triclinic C10H17N7O2 in P-1 was studied in r2SCAN+rVV10, where its electron effective mass me* at 13° to [1−11] equals 15 m_e. The 119Sn Mössbauer spectrum of C8H19N3O2SSn2 in P-1 was studied in r2SCAN+rVV10, where its site-averaged isomer shift δIS (CaSnO3 or SnO2 reference) equals 1.08 mm/s. Within r2SCAN, orthorhombic Sc2SiSb in Cmcm is found to have an electronic density of states at the Fermi level N(EF) of 0.30 per eV per atom. Within HSE06, triclinic Cr3Zn2O8 in P-1 is found to have a calculated minimum vertical gap between the valence and conduction bands of 2.06 eV. Within r2SCAN, rhombohedral Ga2Co7Y3 in R-3m is found to have an electronic density of states at the Fermi level N(EF) of 0.60 per eV per atom. tetragonal NiMgLa2 in P4/mmm was studied in r2SCAN, where its product of resistivity and electron mean free path along the least favourable axis equals 23.3 ×10⁻¹⁶ Ω m². Within r2SCAN, YbIrF7 in P21 is found to have a depth of the other spin channel's band edge below the valence band maximum of 0.35 eV and a width of the fully spin-polarized energy window above the CBM of 2.76 eV. Within r2SCAN+rVV10 shifted to the HSE06 gap, rhombohedral UBi3Na3S8 in R-3m is found to have a calculated absorption threshold measured from the band-gap energy of 0.67 eV, a direct absorption onset at α = 10 μm⁻¹ of 4.12 eV, an absorption coefficient at 589 nm from direct transitions of 0.00 per μm and a η_max of an ideal 0.5 μm thick solar cell (direct transitions only) of 6.1 %. tetragonal AgYOTe in P4/nmm was studied in r2SCAN, where its number of electrons in occupied 4d states per Ag atom equals 9.9, its centroid of the occupied Ag 4d PDOS (E_VBM = 0) equals -4.48 eV, its number of electrons in occupied 4d states per Y atom equals 1.4, its centroid of the occupied Y 4d PDOS (E_VBM = 0) equals -4.26 eV, its number of electrons in occupied 2p states per O atom equals 4.9 and its centroid of the occupied O 2p PDOS (E_VBM = 0) equals -4.20 eV. Within r2SCAN, monoclinic In5Mg6Sb in P2/m is found to have an unscreened plasma frequency of 7.14 eV, a √⟨v_F²⟩ of 11.0 ×10⁵ m/s, an interconnect figure of merit ρλ of 11.1 ×10⁻¹⁶ Ω m², a lowest Drude plasma frequency of 6.66 eV, a highest plasma frequency ωp in any direction of 7.97 eV and a resistivity–mean free path product along the best axis of 9.38 ×10⁻¹⁶ Ω m². monoclinic C6H16Cl4N2Pb in P2_1/c was studied in r2SCAN+rVV10, where its N–H nearest-neighbor distance equals 1.03 Å, its H–C nearest-neighbor distance equals 1.08 Å, its H–Cl nearest-neighbor distance equals 2.13 Å and its Pb–Cl nearest-neighbor distance equals 2.86 Å. triclinic C4H13N3NiO6V2 in P-1 was studied in r2SCAN+rVV10, where its elastic modulus c11 equals 38.9 GPa, its elastic modulus c12 equals 16.7 GPa, its elastic modulus c13 equals 11.5 GPa, its elastic modulus c22 equals 40.1 GPa, its elastic modulus c23 equals 7.6 GPa and its elastic modulus c33 equals 34.5 GPa. hexagonal GaZnDy in P6_3/mmc was studied in r2SCAN, where its avg. Bader charge (Dy) equals 1.50 e, its avg. Bader charge (Zn) equals -0.52 e and its avg. Bader charge (Ga) equals -0.98 e. monoclinic SnY2Cl8 in C2/m was studied in r2SCAN with spin–orbit coupling, where its r2SCAN-calculated gap including spin-orbit effects equals 2.81 eV. Within r2SCAN, orthorhombic Zn5PdY2 in Cmcm is found to have a bare conduction-electron plasma energy Ep of 3.85 eV, a smallest principal Drude plasma energy ħω_p of 2.63 eV, a lowest plasmon energy of 12.74 eV, a plasmonic quality factor −ε1/ε2 at 633 nm of 1.2, a total solar absorptance of an opaque surface of 30 % and a visible light transmittance of a 10 nm film of 35 %. Within r2SCAN, Ni3Zn2Ga2 in R-3m is found to have a Ga NQCC (absolute value) of 31.6 MHz and a Ga NQR frequency ν_NQR (highest line) of 15.8 MHz.